Simulation summary

CH₂CH₂OH on Ru(0001) + 3.1 Me-amd/nm² precoverage, 1.59 nm² cell, Me-amd: N,N'-dimethylacetamidinate by rev-vdW-DF2 → net Bader charge on the adsorbate -0.41 e, work function change on adsorption 0.19 eV, highest harmonic wavenumber of the adsorbate 3144 cm-1